First-principles data

r²SCAN+rVV10 gives Li2CdSe2 in P-4m2 a theoretical energy gap of 2.02 eV.

r2SCAN gives Na13C6H6Cl13 in Cccm a total magnetic moment per atom of 0.00 μB per atom.

r²SCAN+rVV10 gives a NbBO4(101) slab in I41/amd an ionization potential (semilocal DFT) of 7.33 eV and a CBM depth below vacuum (semi-local functional) of 4.19 eV.

r²SCAN+rVV10 gives Na2Mg2Hf6Tc5 in I4/mmm a theoretical energy gap of 0.00 eV.

r2SCAN gives a Hf2Pt5Au(21-30) slab in P-62m a surface formation energy of 1.90 J/m².

PBEsol predicts that In2O3: In2O3 with 1 N and 2 Sn added, and 2 In removed, in charge state +1, structure 8936e6 has an energy difference ΔE with respect to the starting configuration of -0.14 eV.

r2SCAN gives an ε-dititanium nitride(110) slab (remark: on (110), nearest to Ti) a r2SCAN energy of H2 fragments coadsorbed on neighboring sites of -2.33 eV.

r²SCAN+rVV10 predicts that a CdI2-type germanium(II) iodide(0001) slab in P-3m1 has a CBM depth below vacuum (semi-local functional) of 3.56 eV and an ionization potential (semilocal DFT) of 5.67 eV.

r²SCAN+rVV10 predicts that thorium nitride fluoride in R-3m has a D_calc of 9.44 g/cm^3, an energy relative to competing phases of -117 meV/atom and a crystal binding energy relative to isolated atoms of 7.19 eV per atom.

r²SCAN+rVV10 gives Zr2AsTe2 in R-3m a cell volume per atom of 26.2 Å^3/atom.

r2SCAN predicts that Li7BiO2 in Fd-3m has a formation enthalpy of -1.29 eV per atom.

r2SCAN gives PdGeP in P213 a D_calc of 6.76 g/cm^3, an energy relative to competing phases of 187 meV/atom, a crystal binding energy relative to isolated atoms of 3.99 eV per atom and a N(EF) of 0.65 per eV per atom.

r2SCAN predicts that RbBaScSi2O7 in P21/m has a total magnetic moment per atom of 0.00 μB per atom.

GW (G₀W₀@r²SCAN) gives ReO3-type scandium(III) fluoride a theoretical energy gap of 11.70 eV.

band alignment in G0W0 (on r²SCAN's bands) gives a dithallium oxide(0001) slab in R-3m a G₀W₀ ionization energy (IE) of the lowest-energy facet of 5.19 eV and a G0W0 electron affinity of 4.22 eV.

r2SCAN predicts that Mg2Pt2SnSi in P21/m has a formation enthalpy of -0.71 eV per atom.